With WC, we obtain for In4CN3 in Pm-3m, No. 221 a density of states within about 0.4 eV of the Fermi level of 0.327 states/eV per atom.

Calculations on Sn3Si5 in Cm with DFT-PBE yield a density of states within about 0.4 eV of the Fermi level of 0.206 states/eV per atom.

With DFT-PBE, we obtain for Zr3Ti4PdSi8 in Pm, No. 6 a density of states within about 0.4 eV of the Fermi level of 0.538 states/eV per atom.

Calculations on ordered In0.5Ga0.5 in Pm-3m, No. 221 with DFT-r2SCAN (remark: doubtful) yield a density of states within about 0.4 eV of the Fermi level of 0.463 states/eV per atom.